| compound | space group | case | theory | result |
|---|---|---|---|---|
| RbPbMn₂Cl₈ | P3̄, #147 | - | r2SCAN+U+rVV10 | unsigned on-site spin magnetic moment (Mn, w/ SOC) 4.18 μB; net spin moment with SOC 9.00 μB per formula unit |
| HfCoSi | Pnma, #62 | - | r2SCAN | first-neighbor distance r(Co–Si) 2.32 Å; first-neighbor distance r(Hf–Si) 2.73 Å |
| Ba2CuO2F2 | I4/mmm | - | r2SCAN+U | average Ba Bader charge 1.62 e; average Cu Bader charge 0.99 e; average O Bader charge -1.27 e; average F Bader charge -0.85 e |
| KTlB₂Cl₈ | R3̄, #148 | - | r2SCAN with spin–orbit coupling | valence-band spin splitting 0.00 meV; VB spin-splitting coefficient α 0.00 eV Å; conduction-band spin splitting 0.00 meV; conduction-band spin-splitting coefficient α 0.00 eV Å |
| La₂CuRhO₆ | P2₁/c, #14 | - | r2SCAN | volume per atom 12.2 Å³/atom |
| La₄PtSeS₂ | P2/m, #10 | - | r2SCAN+rVV10 | bulk modulus K 77 GPa |
| Sr₁₁Ga₄Sn₃ | Fm3̄m, #225 | Sn-119 Mossbauer data | r2SCAN | isomer shift (IS) at the Sn site relative to CaSnO₃ or SnO₂ 1.87 mm/s; electric quadrupole splitting at the tin nucleus -0.56 mm/s; electric field gradient Vzz at Sn 6.70 ×10²¹ V/m²; electric field gradient asymmetry η at the tin nucleus 0.00 |
| potassium thioarsenate | Pnma, #62 | - | r2SCAN+rVV10 | b-axis hole mass mh,b 1.7 m₀; m*h,∥c 3.2 m₀; m*h,a 3.7 m₀ |
| Ba₃Pd₄Ag₂ | C2/m, #12 | - | r2SCAN | Bader volume averaged over Ba sites 28.0 Å³; Bader volume averaged over Pd sites 24.8 Å³; Bader volume averaged over Ag sites 25.0 Å³ |
| Ca2AgAu | Pmc21 | - | r2SCAN | volume per atom 25.8 Å³/atom |
| HoAuO3 | P21/m | - | r2SCAN shifted to the HSE06 gap | principal refractive index at 589 nm (16° from a) 2.18; n (E ∥ b, λ = 589 nm) 2.53; index of refraction at 589 nm for light polarized 17° from the c-axis 2.57 |
| Ag₅Au₅Sn₂ | C2/m, #12 | - | r2SCAN | average Ag Bader charge 0.13 e; average Au Bader charge -0.40 e; average Sn Bader charge 0.66 e |